Simulation summary

When a CuSe$_2$(101) [Pnnm]/PbTiO$_3$(100) [Pm$\bar{3}$m] junction is calculated with r2SCAN+rVV10 (remark: this method failed a lab check: work of separation), the W$_{sep}$ is 0.498 J m-2. We ran r2SCAN+rVV10 on a NbSe$_2$(0001) [P6$_3$/mmc]/TaRu(101) [P4/mmm] junction and found that its W$_{sep}$ is 2.29 J m-2, its minimum interfacial distance is 2.48 Å and its work function of NbSe$_2$ minus that of TaRu is 1.09 eV. We ran r2SCAN+rVV10 on F-43m BN(100) on I4mm BaSrTi2O6(110) [perovskite (100)] and found that its W$_{sep}$ is 3.03 J m-2, its minimum interfacial distance is 1.37 Å and its interface dipole Δ is 0.0825 eV. When Fm-3m LiF(100) on Fm-3m LiBr(100) is calculated with r2SCAN+rVV10, the W$_{sep}$ is 0.224 J m-2, the minimum interfacial distance is 2.23 Å and the interface dipole Δ is -1.73 eV. When a LaYO$_3$(110) [Pnma]/MnPS$_3$(001) [C2/m] junction is calculated with r2SCAN+rVV10, the W$_{sep}$ is 0.321 J m-2, the minimum interfacial distance is 3.26 Å and the interface dipole Δ is -0.301 eV. We ran r²SCAN on Ti2GaN (R-3m) and found that its modulus of rigidity is 105 GPa and its Young's modulus of elasticity is 261 GPa. We ran r2SCAN+rVV10 on Fm-3m LiCl(100) on R-3m NiCl2(0001) and found that its W$_{sep}$ is 0.195 J m-2, its minimum interfacial distance is 3.46 Å and its interface dipole Δ is 0.0215 eV. When Fm-3m YB12(111) on Fm-3m Mg2Ge(111) is calculated with r2SCAN+rVV10 with HSE06 band edges (remark: this method failed a lab check: a barrier's change between two metals on one substrate), the electron barrier height is 0.385 eV and the hole barrier height is 0.0359 eV.